{"formula": "SnGeO4", "sg": "P21/c", "case": "(010) surface plane, t_film = 7.4 Å", "xc": "MACE-MPA-0 (machine-learned potential)", "E_surf [J/m^2]": 1.23}
{"formula": "Ti3Nb2N5", "sg": "I4/mmm", "case": "(110) surface, 8.6 Å film", "xc": "GGA-PBE", "remark": "doubtful: it includes the strain energy of another functional's geometry", "E_surf [J/m^2]": 1.11}
{"formula": "rock-salt SrO", "sg": "Fm-3m", "case": "(001) surface, 10.3 Å film", "xc": "SevenNet-l3i5 (machine-learned potential)", "E_surf [J/m^2]": 0.52}
{"formula": "W2MoSi6", "sg": "C222", "case": "(001) surface, 13.2 Å film", "xc": "GGA-PBEsol", "E_surf [J/m^2]": 2.27}
{"formula": "WC-type MoP", "case": "(11-20) surface plane, t_film = 8.1 Å", "xc": "GGA-PBE", "E_surf [J/m^2]": 2.39}
{"formula": "LiCuPb", "sg": "P63/mmc", "case": "(11-20) surface plane, t_film = 7.0 Å", "xc": "r2SCAN meta-GGA", "remark": "doubtful: it includes the strain energy of another functional's geometry", "E_surf [J/m^2]": 0.76}
{"formula": "FePtSi4", "sg": "R-3m", "case": "(11-20) surface plane, t_film = 7.6 Å", "xc": "PET-OMat-S (machine-learned potential)", "E_surf [J/m^2]": 1.37}
{"formula": "Cd3ZnSe4", "sg": "Cm", "case": "(010) surface plane, t_film = 10.5 Å", "xc": "GGA-PBEsol", "E_surf [J/m^2]": 0.30}
{"formula": "SrBiO2I", "sg": "Cmcm", "case": "(100) surface plane, t_film = 8.8 Å", "xc": "GGA-PBEsol", "E_surf [J/m^2]": 0.92}
{"formula": "Cu2As", "sg": "P4/nmm", "case": "(001) surface plane, t_film = 11.9 Å", "xc": "PBE+D3(BJ)", "remark": "doubtful: it includes the strain energy of another functional's geometry", "E_surf [J/m^2]": 1.34}
{"formula": "rutile-type MgF2", "case": "(100) surface plane, t_film = 7.0 Å", "xc": "PBEsol+D3", "E_surf [J/m^2]": 1.02}
{"formula": "Mg3ZnO4", "sg": "P4/mmm", "case": "(110) surface, 4.2 Å film", "xc": "r2SCAN+D4", "E_surf [J/m^2]": 1.14}